Calculated properties

We ran PBE on the NiSi$_2$–silicon junction (A orientation, doping density 2.5 × 10²⁰ per cm³) and found that its n-type barrier height φ$_{Bn}$ is 0.315 eV, its interfacial work of separation is 2.25 J/m2, its depth of the electron chemical potential in the slab's own bands is 0.00 eV, its log10 specific contact resistivity, n-type is -9.01 Ω cm² and its log10 of the p-type specific contact resistivity is -8.80 Ω cm².